{"formula": "HfZrPtS3Se3", "sg": "Cm", "xc": "PBE0", "calculated energy gap [eV]": 1.95}
{"formula": "Lu2SbO2", "sg": "I4/mmm", "xc": "HSEsol", "V/N [Å³ per atom]": 18.1}
{"formula": "Mg3Pb3Cu4In4", "sg": "C2/m", "case": "C2/m order with 75% unlike pairs", "xc": "PET-OMAD-S (machine-learned potential)", "E_form [eV/atom]": 0.06}
{"formula": "LuAlB2O6", "sg": "R-3", "xc": "MACE-MPA-0 (machine-learned potential)", "C44 [GPa]": 74.74, "ν_VRH": 0.277, "v_L (polycrystal) [km/s]": 7.358, "transverse wave speed c_T in a polycrystalline solid [km/s]": 4.088, "Debye temperature from elastic constants [K]": 639.3}
{"formula": "HfFeBC", "sg": "P4/nmm", "xc": "MS2", "remark": "not the ground state", "net magnetization [μB per atom]": 0.32}
{"formula": "EuHgSnSe4", "sg": "Ama2", "xc": "PBE+U", "a-axis lattice constant [angstrom]": 11.12, "lattice parameter b [angstrom]": 11.13, "lattice parameter c [angstrom]": 6.894}
{"formula": "Mn2IrO4", "sg": "P2/m", "xc": "PBEsol+SOC", "largest local magnetic moment (spin contribution) [Bohr magnetons]": 4.348, "magnitude of the largest atomic orbital magnetic moment [Bohr magnetons]": 0.081}
{"formula": "SrCaNI", "sg": "P-6m2", "xc": "DD-PBE0", "calculated energy gap [eV]": 3.26}
{"formula": "TaNbWMo", "sg": "P4/nmm", "xc": "r2SCAN", "V/N [Å³ per atom]": 16.7}
{"formula": "TaWIr6", "sg": "P-6m2", "case": "-2% (0001) biaxial strain", "xc": "r2SCAN", "a-axis lattice constant [angstrom]": 5.429, "lattice parameter c [angstrom]": 4.481, "theoretical density [g/cc]": 22.03, "nearest-neighbor distance averaged over all atoms [angstrom]": 2.697, "d_min(Ta–first shell) [angstrom]": 2.715, "maximum first-shell bond length around tantalum [angstrom]": 2.750}
{"formula": "RuIr", "sg": "P-3m1", "case": "-1% (0001) biaxial strain", "xc": "vdW-DF", "remark": "doubtful: the average over energy may be far from the value at the Fermi level itself, and can even change the other way", "density of states within about 0.2 eV of the Fermi energy [states/eV per atom]": 0.981}
{"formula": "gamma-glycine (C2H5NO2)", "case": "1 GPa", "xc": "HSE06+BSE", "binding energy E_b of the lowest-energy direct exciton [eV]": 3.308, "n_BSE(589 nm)": 1.675}
{"formula": "Mn2SnAl", "sg": "P4/mmm", "xc": "HLE17", "net magnetization [μB per atom]": 1.62}
{"formula": "dicobalt silicide", "sg": "P63/mmc", "xc": "revTPSS", "density of states within about 0.2 eV of the Fermi energy [states/eV per atom]": 0.798}
{"formula": "CaSc2HfO6", "sg": "P-6m2", "xc": "HSE06", "calculated minimum direct energy gap [eV]": 1.089, "median ħω of optical transitions [eV]": 8.888}
{"formula": "PbCaSn2O6", "sg": "P4/mmm", "xc": "SCAN+rVV10", "remark": "doubtful", "direction-averaged hole mass m_h (harmonic mean) [m₀]": 1.418}
{"formula": "Sr2CoAl", "sg": "R3m", "xc": "r2SCAN", "theoretical density [g/cc]": 3.393, "nearest-neighbor distance averaged over all atoms [angstrom]": 2.838, "a-axis lattice constant [angstrom]": 4.195, "lattice parameter c [angstrom]": 25.16, "mean Co-site bond distance (CN = 3) [angstrom]": 2.422}
{"formula": "CaAg2SnSe4", "sg": "I-42m", "case": "on the lattice of CaAg2SnS4", "xc": "EV93", "electron band mass [m₀]": 0.26}
{"formula": "Mg14Si5O24", "sg": "Pbam", "case": "+2% (001) biaxial strain", "xc": "HSE06", "maximum first-shell bond length around magnesium [angstrom]": 2.305, "out-of-plane strain normal to (001) [%]": -1.031}
{"formula": "ScAuTe2", "sg": "R-3m", "xc": "PBEsol", "density of states within about 0.2 eV of the Fermi energy [states/eV per atom]": 0.193, "mean Fermi speed [10⁵ m/s]": 3.990}
{"formula": "rock-salt mercury oxide", "sg": "Fm-3m", "case": "initial structure: rock salt", "xc": "LDA", "E_form [eV/atom]": -0.44, "experiment": "HgO (montroydite, Pnma): formation enthalpy = -0.471 eV/atom (red form)"}
{"formula": "CoSnBiSb", "sg": "Pm", "xc": "MACE-MPA-0 (machine-learned potential)", "remark": "without LO-TO splitting", "highest phonon wavenumber at q = 0 (without LO–TO splitting) [cm^-1]": 211}
{"formula": "CaLaFe4Si4", "sg": "P4/mmm", "case": "lattice fixed to that of CaLaFe4Ge4", "xc": "PBEsol", "density of states within about 0.2 eV of the Fermi energy [states/eV per atom]": 0.917, "Voigt–Reuss–Hill shear modulus [GPa]": 60.59, "isotropic Young's modulus in the Voigt–Reuss–Hill (VRH) scheme [GPa]": 142.4, "C11 [GPa]": 183.9, "C12 [GPa]": 42.35, "C13 [GPa]": 39.20}
{"formula": "RhCuPt3", "sg": "I4mm", "xc": "PBEsol", "V/N [Å³ per atom]": 14.2}